crystal  space group  case  functional  remark  result
orthorhombic Ta3Br7  Cmce  -  RPBE//rev-vdW-DF2  not checked against measurements  formation energy (from solid Ta and Br₂ gas) -0.84 eV per atom
Gd-doped polar orthorhombic HfO2 (Pca2₁) with Gd on 6.25% of cation sites and charge-compensating vacancies on 1.56% of O sites  -  (001) growth plane, +2% biaxial strain, disorder represented by a single quasi-random Hf30Gd2O63 supercell  r2SCAN+rVV10  not checked against measurements  lattice constant a 5.356 Å; lattice constant b 5.137 Å; lattice constant c 5.018 Å